Computed values

CoNi2Fe in P4/mmm; r2SCAN (remark: doubtful: it includes the strain energy of another functional's geometry); mixing energy relative to Ni3Fe and Co3Fe in the Pm-3m structure -11.71 meV per atom